{"compound": "zinc(II) oxide (ZnO)", "system": "gallium-lithium pair (Ga_Zn–Li_Zn), lowest-energy configuration for each charge state", "method": "r2SCAN meta-GGA", "remark": "not checked against measurements", "lowest principal value of the elastic dipole (positive if it expands the crystal) (charge 0) [eV]": -3.6, "middle principal value of the elastic dipole (positive if it expands the crystal) (charge 0) [eV]": -3.5, "highest principal value of the elastic dipole (positive if it expands the crystal) (charge 0) [eV]": -3.3}
{"compound": "Si(CH₃)₂(OH)–OSiH₃ + H₂F₃⁻(aq) (Si–O cleavage, low-k SiCOH cluster model)", "system": "associative pathway, 3 additional explicit waters, etchant concentration 1 mol/L", "method": "LC-ωPBE-D3(BJ)/SMD//B3LYP-D4", "remark": "this method missed its lab check", "Gibbs energy barrier at 25 °C (largest rise from the reactants or any minimum reached first) [kJ/mol]": 79.6, "log10 of the Eyring rate per bond in s⁻¹ (25 °C, 1 mol/L of etchant)": -1.2}
{"compound": "single Ni adatom at a close-packed step on the Pt(100) surface", "method": "DFT (PBEsol)", "remark": "the same calculation in r2SCAN+rVV10 missed its lab check on metal adatoms", "adsorption energy at the step's foot, from the free atom (negative if bound) [eV]": -5.272}
{"compound": "bare Au(111)", "system": "reaction NH3 → NH2* + H* (dissociative adsorption), 1.16 nm² cell", "method": "r2SCAN+rVV10", "remark": "not checked against measurements", "adsorption energy before reaction (negative if bound) [eV]": -0.67, "reaction energy (from the separated reactants to the product) [eV]": 1.27, "reaction energy (from the separated reactants to the product, at the best site found) [eV]": 0.76}
{"compound": "rutile GeO2", "space_group": "P42/mnm", "system": "V migration by the interstitial mechanism, path: the lowest for long-range travel along one line, charge +2", "method": "r2SCAN meta-GGA", "remark": "the supercell may bias an open shell's anisotropy; not checked against measurements", "slope of the migration barrier with tensile biaxial strain in the (001) plane [meV/%]": -36, "slope of the migration barrier with tensile strain under uniaxial stress along [100] (minimum over orientations) [meV/%]": -66, "slope of the migration barrier with tensile strain under uniaxial stress along [100] (maximum over orientations) [meV/%]": 47}
{"compound": "the reaction SiH2Cl2* → SiH2Cl* + Cl* on Si-terminated PtSi(011) (axes b < a < c) precovered with 17.7 Pt per nm²", "system": "1.58 nm² cell", "method": "harmonic transition-state theory on r2SCAN+rVV10//rev-vdW-DF2", "remark": "the same calculation in rev-vdW-DF2 missed its lab check on clean surfaces' barriers; an adsorbed state may be short-lived; the path may rise further; only an estimate, as no saddle converged; further bonds break past the saddle", "log10 of the backward rate constant in s⁻¹ (300 °C, per site at unit coverages)": 4.2}
{"compound": "SiH₃SiH₂ adsorbed on the CO-precovered (8.6 nm⁻²), Ni/Si-terminated NiSi(111) surface", "system": "1.16 nm² of surface per periodic cell", "method": "rev-vdW-DF2", "remark": "the surface itself rearranges; the layer rearranges into a higher form than its reference, and a lower one may exist", "shortest bond from adsorbate Si to surface Si [Å]": 2.41, "longest Si-H bond length within the adsorbate [Å]": 1.50, "Si-Si bond length within the adsorbate [Å]": 2.36}
{"compound": "aqueous Si(SiH₃)₂F-SiH₃ + H2O reaction assisted by NH₃ (Si–Si cleavage in a cluster model of silicon)", "system": "associative pathway, 3 additional explicit waters, etchant concentration 1 mol/L", "method": "ωB97M-V/SMD//B3LYP-D4", "remark": "this method missed its lab check; the change with temperature is unreliable", "Gibbs energy barrier at 80 °C (largest rise from the reactants or any minimum reached first) [kJ/mol]": 56.7, "log10 of the Eyring rate per bond in s⁻¹ (80 °C, 1 mol/L of etchant)": 4.5}
{"compound": "YAG (yttrium aluminum garnet)", "space_group": "#230", "system": "niobium incorporated on the aluminum sublattice, lattice site of multiplicity 16 and Wyckoff letter a, bonded to 6 O, bond lengths averaging 1.92 Å", "method": "r2SCAN meta-GGA", "remark": "the spin is unsure", "local moment on the Nb atom (charge 0, in its PAW sphere) [μB]": 1.47, "local moment on the Nb atom (charge -1, in its PAW sphere) [μB]": 1.86, "local moment on the Nb atom (charge -2, in its PAW sphere) [μB]": 1.53}
{"compound": "amorphous In-Zn-O with In:Zn = 1:1", "system": "hydroxyl's H at interstitial H (charge +1)", "method": "HSE06 on r2SCAN geometries", "remark": "such values missed their lab check, which had only other elements; a learned potential made the glass; some sites aren't minima in HSE06; some sites include a lasting rearrangement of the glass", "size of the quadrupole coupling C_Q of ²H (mean over the 6 sites where its O is bonded to 1 In and 2 Zn) [MHz]": 0.235, "size of the quadrupole coupling C_Q of ²H (mean over the 4 sites where its O is bonded to 3 Zn) [MHz]": 0.202}
{"compound": "amorphous In-Ga-Zn oxide (In:Ga:Zn = 10:1:1)", "system": "In atom (bonded to 5 O; 2.97 Å from the defect) at an O vacancy (charge +2; the missing O was bonded to 4 In; nearest metals In at 2.1 Å, In at 2.2 Å, In at 2.5 Å, In at 2.7 Å and In at 3.0 Å)", "method": "r2SCAN meta-GGA", "remark": "not checked against measurements; a learned potential made the glass; includes a lasting rearrangement of the glass; without the cell's charged background, about 0.2 eV higher per unit of positive charge; with the core hole its sign may differ", "initial-state In 1s binding-energy shift (relative to its element's mean in the defect-free film) [eV]": 0.62, "initial-state In 1s binding-energy shift (relative to the same atom without the defect) [eV]": 0.27}
{"compound": "β-Si3N4(0001) with 6.0 NH2 and 6.0 NH per nm²", "system": "band of the bend of SiH bonded to two Cl and N (mixed with the bend of NH bonded to two Si; the higher in wavenumber of 2 such; one mode per cell) at the reacting site after the step N-H* + SiHCl3 → N-SiHCl2* + HCl, 1.5 nm² cell", "method": "r2SCAN+rVV10", "remark": "such values missed their lab check in r2SCAN+rVV10; the product may have lower forms", "harmonic wavenumber [cm-1]": 840}
{"compound": "HfZrO4", "space_group": "Pc", "system": "Sr on Hf's site next to Ta on Hf's site, an ordered alloy, in its lowest form at each charge", "method": "HSE06 hybrid DFT", "remark": "the spin is unsure; the pair may not be bound; the supercell may bias an open shell's anisotropy; its two charges lie on unlike sites or axes; not checked against measurements", "transition level above the valence band top at a hydrostatic volume change of -1.5% (-2/-3) [eV]": 5.348, "transition level above the valence band top at a hydrostatic volume change of +1.5% (-2/-3) [eV]": 5.255, "transition level above the valence band top at -2% biaxial strain in the (001) plane (-2/-3) [eV]": 5.197, "transition level above the valence band top at +2% biaxial strain in the (001) plane (-2/-3) [eV]": 5.307, "transition level above the valence band top at -1% strain under uniaxial stress along [100] (-2/-3) [eV]": 5.297, "transition level above the valence band top at +1% strain under uniaxial stress along [100] (-2/-3) [eV]": 5.301}
{"compound": "amorphous In-Ga-O with In:Ga = 1:5", "system": "O atom (neighbours Ga at 1.85 Å (which has 4 O), Ga at 1.87 Å (4 O), Ga at 2.04 Å (5 O); 2.33 Å from the defect) at interstitial H (charge -1; as H on metal; nearest metals Ga at 1.5 Å, Ga at 2.7 Å, Ga at 2.9 Å, In at 3.2 Å and Ga at 3.3 Å)", "method": "LAK on r2SCAN geometries", "remark": "such values missed their lab check; a learned potential made the glass; usually not the lowest form at this charge; includes a lasting rearrangement of the glass", "quadrupole coupling C_Q of ¹⁷O [MHz]": 4.90, "field-gradient asymmetry η": 0.62}
{"compound": "the reaction Mo(acac)3* → Mo(CH3C(O)CC(CH3)O)(acac)2* + H* on Mo(110) precovered with 6.8 NH per nm²", "system": "1.75 nm² cell, acac: acetylacetonate", "method": "harmonic transition-state theory on RPBE//rev-vdW-DF2", "remark": "may be too fast, as any rise to the separated fragments isn't counted; the reactant is unbound in this method, so this means little", "log10 of the forward rate constant in s⁻¹ (200 °C)": 11.9, "log10 of the forward rate constant in s⁻¹ (300 °C)": 12.2, "log10 of the forward rate constant in s⁻¹ (400 °C)": 12.4}
{"compound": "amorphous Ga₂O₃ network", "system": "reaction Ga-O + H2 → Ga-H + H-O of one molecule with one Ga-O bond, one 1.78 Å bond screened for low saddle-point and product energies, nearest neighbours 4 O for the attacked Ga and 2 Ga for the leaving O, whose bond angle is 140°", "method": "transition-state theory on r2SCAN+rVV10", "remark": "not checked against measurements; a learned potential made the glass; the search is unsure in glasses with a metal; reducing the cations instead may be far more favourable; the attacked bond doesn't fully break; no tunnelling or back reaction", "log10 of the rate constant in s⁻¹ (once the molecule is beside the bond, 400 °C)": 10.5, "log10 of the rate per bond in s⁻¹ (in equilibrium with the gas at 1 bar, 400 °C)": 1.8, "log10 of the rate constant in s⁻¹ (once the molecule is beside the bond, 900 °C)": 11.3, "log10 of the rate per bond in s⁻¹ (in equilibrium with the gas at 1 bar, 900 °C)": 3.8}